{"compound": "bare β-Si3N4(0001)", "system": "surface N atom (bonded to 2 Si, and to Zr of the adsorbate; 0.2 Å below the adsorbate-free surface's top heavy atom; one of 3 alike) beside intact adsorbed Zr(NEtMe)4, coverage 0.67 per nm²", "method": "r2SCAN+rVV10", "remark": "the surface is metastable, as it has a lower form; partly dissociated, with a bond stretched by over 18%", "N-Si bond length (min) [Å]": 1.68, "largest bond length d(N–Si) [Å]": 1.74, "bond length between surface N and adsorbate Zr [Å]": 2.39}